DFT results

crystal  space group  case  theory  remark  result
ordered Ge<sub>0.5</sub>Si<sub>0.5</sub>C  P3m1  +2% (0001) biaxial strain  PBEsol  -  a 3.213 angstrom; cell length c 10.29 angstrom; crystal density 4.505 g/cm³; average distance from each atom to its closest neighbor 1.929 angstrom; distance from germanium to the closest atom in its first coordination shell 1.972 angstrom; longest Ge–neighbour distance in the first coordination sphere 1.998 angstrom
ordered In<sub>0.5</sub>Al<sub>1.5</sub>O<sub>3</sub>  R3  -  HSE06@PBE  -  calculated E<sub>gap</sub> 5.42 eV
ordered Ta<sub>0.5</sub>Nb<sub>0.5</sub>N  Pmm2  -  PET-OMat-S (machine-learned potential)  without LO-TO splitting  maximum zone-center phonon frequency (no LO-TO splitting) 569 cm⁻¹
MgHfTa2O8  C2  +0.5% uniaxial strain along [001]  PBEsol  -  calculated E<sub>gap</sub> 3.81 eV
L10 PtPd  -  -1.5% (001) biaxial strain, out-of-plane dimension fixed  vdW-DF-C09  -  calculated E<sub>gap</sub> 0.00 eV
ordered AlSe<sub>0.75</sub>S<sub>0.25</sub>  P3m1  -  PET-OMAD-S+D3(BJ) (machine-learned potential)  -  cell volume per atom 22.5 Å^3/atom
BaMn<sub>2</sub>As<sub>2</sub>O<sub>10</sub>  Fddd  -  PBE+U  -  magnetization M 0.40 μB/atom
TeSMo<sub>2</sub>O<sub>12</sub>  I4mm  -  PET-OMAD-S (machine-learned potential)  without LO-TO splitting  maximum zone-center phonon frequency (no LO-TO splitting) 1193 cm⁻¹
TiMg  R-3m  -  PET-MAD-S 1.6 (machine-learned potential)  -  cell volume per atom 18.9 Å^3/atom
CuAu3  Pm-3m  -  EAM (force field)  without LO-TO splitting  maximum zone-center phonon frequency (no LO-TO splitting) 155 cm⁻¹
Mg3Zn2CdSe6  P31m  -  PBEsol  -  Debye characteristic temperature from elastic data 229.8 K
CuAl<sub>3</sub>  R-3m  -  PBE  -  density of states within about 0.2 eV of the Fermi energy 0.361 states/eV per atom